Calculated properties

With HSE06, we obtain for a pair made of a zinc-on-gallium substitution and a zinc-on-gallium substitution in gallium nitride (charge -1, spin 1/2, about Cs symmetry, nucleus: N with 3 Ga at 1.92 to 1.93 Å and 1 Zn at 2.02 Å, 3.21 Å from the atom with the most spin, mean of 2 alike) (remark: the sign means little, as η is near 1) a ¹⁴N quadrupole coupling constant e²qQ/h of 0.48 MHz and an EFG asymmetry parameter η of 0.91.
With r²SCAN on HSE06 geometries, we obtain for a pair made of a carbon-on-nitrogen substitution and a boron-on-aluminum substitution in aluminum nitride (charge +2, spin 1/2, about Cs symmetry, nucleus: N with 1 C at 1.53 Å and 3 Al at 1.88 to 2.02 Å, 1.53 Å from the atom with the most spin) a ¹⁴N quadrupole coupling constant e²qQ/h of 3.67 MHz and a Voronoi spin population of the atom of 0.074 electrons.